DFT results

FePdAu [I4mm] was studied in DFT (r2SCAN), where its free-carrier plasma energy without interband screening equals 6.40 eV, its lowest bare plasma energy over all polarisations equals 6.24 eV, its −ε′/ε″ (633 nm) equals 0.44, its percentage of solar radiation absorbed by an opaque slab equals 32 %, its luminous transmittance of a 10 nm thick film equals 26 % and its hyperbolic spectral bandwidth Δ(ħω) equals 0.00 eV.
Within DFT (r2SCAN), Y8GeAs4S3 [R-3m] is found to have a modulus of rigidity of 58.2 GPa, an elastic modulus (E) of 142 GPa, a Poisson ratio of 0.22, a mass per unit volume of 5.20 g/cm³, a bulk modulus under hydrostatic loading of 84.0 GPa and a universal anisotropy of 0.47.
Within r2SCAN+U+rVV10, Cu3(TeO3)2Br2 [C2/m] is found to have a highest spin moment in any atom-centred sphere of 0.68 μB.
Sr3La3MgTe8 [R-3m] was studied in r2SCAN+rVV10, where its Sr-site V_zz equals -1.34 ×10²¹ V/m², its η of the EFG at Sr equals 0.63, its absolute value of eQV_zz/h at the strontium nucleus equals 9.92 MHz, its highest Sr NQR frequency equals 1.60 MHz, its La-site V_zz equals 3.13 ×10²¹ V/m² and its η of the EFG at La equals 0.83.
LiMn2F7 [C2/c] was studied in hybrid DFT (HSE06), where its computed direct band gap equals 3.39 eV.
LaAgTe2 [Amm2] was studied in r2SCAN + SOC, where its valence-band spin splitting Δ_v equals 42 meV, its SOC-induced conduction-band spin splitting equals 0.00 meV and its conduction band spin splitting parameter α_c equals 0.20 eV Å.
ScNbB3 [Cmcm] was studied in DFT (r2SCAN), where its compression modulus equals 230 GPa.
Within r2SCAN+U, KMgUBr6 [P-31c] is found to have a local magnetic moment on U of 2.79 μB.
Within DFT (r2SCAN), LiNb13O33 [C2/m] is found to have a conduction-band effective mass of 1.00 m0.
Within DFT (r2SCAN), Hf2Ta4Al3C3 [C2/c] is found to have a DOS at E_F with SOC of 0.29 per eV per atom and a cohesive energy with SOC of 7.00 eV/atom.
Pt2Ga3 [P-3m1] was studied in DFT (r2SCAN), where its ε″ (interband, 3 eV) equals 16 and its ε″ (interband, 5 eV) equals 7.6.
KNaAuP [P21/m] was studied in r2SCAN+rVV10, where its energy offset between the first and second valence bands equals 0.01 eV.
Within DFT (r2SCAN), LiCd2GaS4 [I-42m] is found to have a hole effective mass m_h* in the (001) plane of 1.1 m0 and a c-axis hole effective mass of 1.1 m0.
Within r2SCAN+U, Sr2Co(BO3)2 [C2/m] is found to have an elastic tensor component C11 of 206 GPa, an elastic tensor component C12 of 88.3 GPa, an elastic tensor component C13 of 61.4 GPa, an elastic tensor component C22 of 280 GPa, an elastic tensor component C23 of 58.8 GPa and an elastic tensor component C33 of 144 GPa.
Within DFT (r2SCAN), Sc2HfAlN [P4/mmm] is found to have an absorption cross section per unit volume of a small sphere in water from 400 to 700 nm of 11 μm²/μm³ and an absorption cross section per unit volume of a small sphere in water from 700 to 1350 nm of 4.0 μm²/μm³.
Ni4Sb3Te5 [R3] was studied in DFT (r2SCAN), where its DOS at E_F with SOC equals 0.52 per eV per atom.
Within r2SCAN+rVV10, CaPb2As2 [R-3m] is found to have an ε″ (interband, 0.5 eV) of 1.9, an ε″ (interband, 0.75 eV) of 2.2, an ε″ (interband, 1 eV) of 2.5, an ε″ (interband, 1.25 eV) of 3.5, an ε″ (interband, 1.5 eV) of 6.6 and an ε″ (interband, 2 eV) of 8.6.
WMo2Se2S4 [P-6m2] was studied in r2SCAN+rVV10, where its computed a_V (lowest direct gap) equals -1.84 eV and its bulk modulus under hydrostatic loading equals 35.7 GPa.
Within r2SCAN+rVV10, Ra6Se5S [C2/m] is found to have a mean Bader charge on radium atoms of 1.48 e, a mean Bader charge on selenium atoms of -1.47 e and a mean Bader charge on sulfur atoms of -1.50 e.
Within DFT (r2SCAN), β-Nb2C [P-31m] is found to have an ε″ (interband, 0.5 eV) of 63, an ε″ (interband, 0.75 eV) of 41, an ε″ (interband, 1 eV) of 30, an ε″ (interband, 1.25 eV) of 28, an ε″ (interband, 1.5 eV) of 25 and an ε″ (interband, 2 eV) of 25.
Sc6ZnGa5 [Cmmm] was studied in DFT (r2SCAN), where its product of resistivity and electron mean free path along the least favourable axis equals 25.3 ×10⁻¹⁶ Ω m².
La2Ni2Ge [C2/c] was studied in DFT (r2SCAN), where its free-carrier plasma energy without interband screening equals 1.81 eV, its lowest bare plasma energy over all polarisations equals 1.43 eV, its lowest plasmon excitation energy equals 13.05 eV, its percentage of solar radiation absorbed by an opaque slab equals 44 %, its luminous transmittance of a 10 nm thick film equals 20 % and its hyperbolic spectral bandwidth Δ(ħω) equals 0.00 eV.
TiTaFe2 [P4/mmm] was studied in DFT (r2SCAN), where its ε″ (interband, 0.5 eV) equals 18, its ε″ (interband, 0.75 eV) equals 18, its ε″ (interband, 1 eV) equals 21, its ε″ (interband, 1.25 eV) equals 24, its ε″ (interband, 1.5 eV) equals 27 and its ε″ (interband, 2 eV) equals 26.
Within DFT (r2SCAN), Ba4AgSn3O12 [Im-3m] is found to have an avg. Bader vol. (Ag) of 11.5 Å3, an avg. Bader vol. (Ba) of 21.8 Å3, an avg. Bader vol. (Sn) of 9.5 Å3 and an avg. Bader vol. (O) of 13.0 Å3.